Simulation summary

compound  space group  case  theory  remark  surface energy [J m-2]
orthorhombic distrontium cerium oxide (Sr2CeO4)  Pbam, no. 55  (100) face, 15.2 Å film  hybrid DFT (HSE06)  -  1.1
trigonal VMo2CrN4  P3m1, no. 156  (11-20) face, 6.9 Å film  DFT (r2SCAN)  -  2.8
tetragonal Pd3CuGa2  P4/mmm, no. 123  (110) face, 6.6 Å film  DFT (LDA)  doubtful: it includes the strain energy of another functional's geometry  1.4
trigonal CsNaPH  P3m1, no. 156  (11-20) face, 20.3 Å film  DFT-PBEsol  -  0.4
Ca3Ag2  P4/mbm  (100) surface, 8.0 Å film  PET-OMAD-S (machine-learned potential)  -  0.6
orthorhombic K2PdF3Br  Amm2, no. 38  (010) face, 19.8 Å film  r²SCAN+D3(BJ)  -  0.5
tetragonal NbSiSb  P4/nmm, no. 129  (100) face, 7.3 Å film  DFT (r2SCAN)  -  1.7
ZnBr2  I-42d  (110) surface, 6.1 Å film  DFT (r2SCAN)  -  0.2
Sn3Se4  C2/m  (110) surface, 3.8 Å film  MS-B86bl  doubtful: it includes the strain energy of another functional's geometry  0.2
rhombohedral KBiTe2  R-3m, no. 166  (10-10) face, 6.5 Å film  HISS  doubtful: it includes the strain energy of another functional's geometry  0.5
Ag2Al  P4/nmm  (100) surface, 10.0 Å film  DFT-PBEsol  -  1.2
orthorhombic Y2GaSi2  Immm, no. 71  (100) face, 6.0 Å film  DFT-PBEsol  -  1.5
trigonal CoNiCuAl2  P3m1, no. 156  (11-20) face, 3.9 Å film  DFT (r2SCAN)  -  1.7
hexagonal Hf4GaAsN2  P-6m2, no. 187  (11-20) face, 8.2 Å film  DFT (r2SCAN)  -  1.8
tetragonal Ba5O4  I4/m, no. 87  (100) face, 8.7 Å film  AM05  -  0.6
orthorhombic Sc5Co2In4  Pbam, no. 55  (100) face, 7.5 Å film  DFT-PBEsol  -  1.3
NbPtSi  Pnma  (010) surface, 3.8 Å film  DFT (LDA)  doubtful: it includes the strain energy of another functional's geometry  2.7
tetragonal SrRu2Ge2  I4/mmm, no. 139  (101) face, 11.9 Å film  DFT-PBEsol  -  1.7
orthorhombic Mg2ZnS2Se  Cmc2_1, no. 36  (100) face, 6.0 Å film  r²SCAN+D4  -  0.7
orthorhombic barium monosilicide (BaSi)  Pnma, no. 62  (010) face, 4.1 Å film  hybrid DFT (HSE06)  doubtful: it includes the strain energy of another functional's geometry  0.5
orthorhombic In2PSb  Amm2, no. 38  (110) face, 9.1 Å film  MACE-MPA-0 (machine-learned potential)  doubtful  0.2
tetragonal GaGe2Sb  I-42d, no. 122  (110) face, 6.3 Å film  hybrid DFT (HSE06)  doubtful: it includes the strain energy of another functional's geometry  0.7
Au2CuSn3  C2/m  (100) surface, 6.5 Å film  r²SCAN+SOC  doubtful: it includes the strain energy of another functional's geometry  0.9
trigonal RbCrSe2  P-3m1, no. 164  (11-20) face, 3.8 Å film  SevenNet-0 (machine-learned potential)  -  0.2